Q: What does DFT (r2SCAN) give for Th9PaO20 (space group P-1)?
A: The ΔE<sub>hull</sub> is 5 meV atom⁻¹, the cohesive energy (E<sub>coh</sub>) is 8.04 eV per atom, the crystal density is 10.02 g cm⁻³ and the ΔE<sub>f</sub> with SOC is -4.151 eV per atom.